Calculated properties

With Boltzmann equation in PET-OMat, on a structure that the potential relaxed and DFT didn't, we obtain for monoclinic O5Ti2V (C2/c, no. 15) (temperature: 300) (remark: without scattering by spins) a b-axis lattice thermal conductivity at room temperature (machine-learned interatomic potential, phonon BTE) of 6.43 W/m·K and a phonon thermal conductivity along the c axis at room temperature from the BTE with an ML potential of 7.25 W/m·K.
Experimentally, NiFe2O4 (inverse spinel, Fd-3m) has a thermal conductivity of 3.8 W/(m K) (298 K, approximate value). With Boltzmann equation in PET-OMat, on a structure that the potential relaxed and DFT didn't, we obtain for inverse spinel NFO (Imma, no. 74) (temperature: 300) (remark: without scattering by spins) a b-axis lattice thermal conductivity at room temperature (machine-learned interatomic potential, phonon BTE) of 20.43 W/m·K and a phonon thermal conductivity along the c axis at room temperature from the BTE with an ML potential of 22.25 W/m·K.
Calculations on monoclinic AgCdInPo3 (Cm, no. 8) (temperature: 300) with Boltzmann equation in PET-MAD, on a structure that the potential relaxed and DFT didn't (remark: without scattering by electrons; metallic, and in good metals electrons carry most of the heat; the lattice part leaves out scattering by electrons, so may be too high) yield a b-axis lattice thermal conductivity at room temperature (machine-learned interatomic potential, phonon BTE) of 1.63 W/m·K and a phonon thermal conductivity along the c axis at room temperature from the BTE with an ML potential of 1.73 W/m·K.
Calculations on Mn3(AsO4)2 (I-4) (temperature: 300) with Boltzmann equation in PET-OMat, on a structure that the potential relaxed and DFT didn't (remark: without scattering by spins) yield a b-axis lattice thermal conductivity at room temperature (machine-learned interatomic potential, phonon BTE) of 1.80 W/m·K and a phonon thermal conductivity along the c axis at room temperature from the BTE with an ML potential of 1.11 W/m·K.
With Boltzmann equation in PET-OMat, on a structure that the potential relaxed and DFT didn't, we obtain for orthorhombic O5SrV2 (Pmmn, no. 59) (temperature: 300) (remark: without scattering by spins) a b-axis lattice thermal conductivity at room temperature (machine-learned interatomic potential, phonon BTE) of 4.75 W/m·K and a phonon thermal conductivity along the c axis at room temperature from the BTE with an ML potential of 3.48 W/m·K.
Calculations on tetragonal BaO6Ta4 (P4/mmm, no. 123) (temperature: 300) with Boltzmann equation in PET-MAD, on a structure that the potential relaxed and DFT didn't (remark: without scattering by electrons; metallic, and in good metals electrons carry most of the heat; the lattice part leaves out scattering by electrons, so may be too high) yield a b-axis lattice thermal conductivity at room temperature (machine-learned interatomic potential, phonon BTE) of 13.01 W/m·K and a phonon thermal conductivity along the c axis at room temperature from the BTE with an ML potential of 6.67 W/m·K.
Calculations on orthorhombic N2Pb3Sr7 (Pmna, no. 53) (temperature: 300) with Boltzmann equation in PET-MAD, on a structure that the potential relaxed and DFT didn't (remark: without scattering by electrons; metallic, and in good metals electrons carry most of the heat; the lattice part leaves out scattering by electrons, so may be too high) yield a b-axis lattice thermal conductivity at room temperature (machine-learned interatomic potential, phonon BTE) of 0.90 W/m·K and a phonon thermal conductivity along the c axis at room temperature from the BTE with an ML potential of 1.09 W/m·K.
With Boltzmann equation in PET-OMat, on a structure that the potential relaxed and DFT didn't, we obtain for rhombohedral Cr3GaMg2S8 (R-3m, no. 166) (temperature: 300) (remark: without scattering by spins) a b-axis lattice thermal conductivity at room temperature (machine-learned interatomic potential, phonon BTE) of 7.79 W/m·K and a phonon thermal conductivity along the c axis at room temperature from the BTE with an ML potential of 8.38 W/m·K.